Compound  Space group  System  Theory  Remark  Surface formation energy [J/m^2]
Cd3Se2Te3Zn2  Imm2  (100) surface plane, 4.3 Å thin film  GGA-PBEsol  -  0.25
AgCuTl2Cl6  I4/mmm  (100) surface, 13.7 Å film  r2SCAN+SOC  doubtful: it includes the strain energy of another functional's geometry  0.24
CuGa3Gd  I4mm  (100) surface plane, 8.2 Å thin film  PBEsol+U  doubtful: it includes the strain energy of another functional's geometry  1.27
hexagonal Si2Ta  -  (11-20) surface plane, 3.2 Å thin film  HSE  doubtful: it includes the strain energy of another functional's geometry  2.23
C3O2Zr6  C2/m  (110) surface plane, 9.4 Å thin film  r²SCAN  -  2.57
PbS2  Pnnm  (100) surface, 10.8 Å film  HISS  doubtful: it includes the strain energy of another functional's geometry  0.34
Hg2SeTe3Zn2  P3m1  (11-20) surface plane, 6.6 Å thin film  r²SCAN  -  0.19
La2Sb2Y  P4/mbm  (100) surface plane, 12.5 Å thin film  HSE  doubtful: it includes the strain energy of another functional's geometry  1.23
Co2Ni2InSb  P-6m2  (11-20) surface, 6.4 Å film  r²SCAN  not the ground state  1.10
Ho2O3  P-3m1  (11-20) surface plane, 5.4 Å thin film  MACE-MPA-0 (machine-learned potential)  not the ground state  1.49
MnPZr  Pnma  (010) surface plane, 3.6 Å thin film  HSE12  doubtful: it includes the strain energy of another functional's geometry  1.98
zircon-type HoO4V  -  (100) surface plane, 3.6 Å thin film  r²SCAN  -  0.45